Simulation summary

Sr2IrNi2 (Immm) by DFT (PBEsol) -> compression modulus 70 GPa
CuLa3N3 (P4/mmm, No. 123) by PET-OMat-S (machine-learned potential) -> compression modulus 110 GPa
Al3PtTa2 (R-3m, No. 166) by MACE-MPA-0 (machine-learned potential) -> compression modulus 209 GPa
ZnSrC2N4 (Cmcm, No. 63) by DFT (PBEsol) -> compression modulus 72 GPa
RbCsBr4 (C2/m, No. 12) by SG4 -> compression modulus 9 GPa
NaLiScMnSe4 (P2/m) by DFT (PBEsol) -> compression modulus 48 GPa
BiSc4Sb3 (Cmmm, No. 65) by HSE06 hybrid DFT -> compression modulus 70 GPa
In4AlP4As (Imm2) by PET-OMAD-S (machine-learned potential) -> compression modulus 65 GPa